Pt4In (space group I4/m, tetragonal), (100) facet, 12.5 Å thick layer by hybrid DFT (HSE06) => work function 5.00 eV
Sr4Mg5La (space group P4/mmm), (110) surface, 8.6 Å film by hybrid DFT (HSE06) => density of states within about 0.2 eV of the Fermi level 0.883 states/eV per atom
Zr2Ni2P3 (space group P-1, triclinic), substitutional iron impurity at the nickel site (site 1 of 2), 1 of 8 replaced by DFT (r2SCAN) => substitution energy 0.84 eV
Mo3S2Se4, 2D sheet by BLYP (remark: doubtful) => ionization energy 5.10 eV